Simulation summary

Within DD-PBE0 on HSE06 geometries, the H-vacancy pair (H<sub>i</sub>–V<sub>Mg</sub>) in MgO (charge 0, spin 1/2, about C4v symmetry, nucleus: Mg with 6 O at 2.01 to 2.23 Å, 2.23 Å from the atom with the most spin) (remark: HSE06, which gave the structure, may spread the hole too far; the isotropic part lacks core polarization) is found to have an isotropic hyperfine constant a(²⁵Mg) of 5.13 MHz and an anisotropic ²⁵Mg hyperfine coupling constant b (A∥ = a + 2b) of -0.93 MHz.